DFT results

monoclinic K2AlInSb2 (space group P21/m, monoclinic), (4,4) superlattice by GGA-PBEsol → atomic volume 33.9 Å³/atom
TaNbAu8Ag2 (space group P4/mmm), 1 + 1 superlattice by r²SCAN → atomic volume 17.5 Å³/atom
orthorhombic ZrScCu4Ag6 (space group Pmm2, orthorhombic), (1,1) superlattice by MACE-MPA-0 (machine-learned potential) → ΔH_f -0.05 eV/atom
monoclinic La2FeRuGe2 (space group P21/m, monoclinic), (2,2) superlattice by MACE-MPA-0 (machine-learned potential) → ΔH_f -0.58 eV/atom